DFT results

With r2SCAN+rVV10//rev-vdW-DF2, we obtain for the step in which adsorbed CH2C(CH)CH2 and adsorbed O react to give adsorbed CH2C(C)CH2 and adsorbed OH on Ru(10-15) (remark: the same calculation in rev-vdW-DF2 missed its lab check) an Ea relative to separately adsorbed reactants of 1.67 eV.

With rev-vdW-DF2, we obtain for the step in which adsorbed CHCHCHCHCH and adsorbed O react to give adsorbed CHCHCCHCH and adsorbed OH on Mo(110) (remark: this method missed its lab check) an Ea relative to separately adsorbed reactants of 1.40 eV.